[PBEsol] hexagonal MoRu3(0001) (P63/mmc, #194), 4.3 Å film: density of states N(E) averaged over approximately EF ± 0.2 eV = 1.132 states/eV per atom
[PBEsol] fcc Ni: density of states N(E) averaged over approximately EF ± 0.4 eV = 1.508 states/eV per atom, spin polarization P close to the Fermi level = -66.47 %, G_VRH = 110.4 GPa, Young's modulus (Voigt–Reuss–Hill average) = 285.5 GPa, C11 = 322.7 GPa, C12 = 183.9 GPa [observed: shear modulus = 78 GPa (approximate), Young's modulus = 200 GPa (fcc, 298 K), C11 = 248.1 GPa (fcc, 298 K), C12 = 147.3 GPa (fcc)]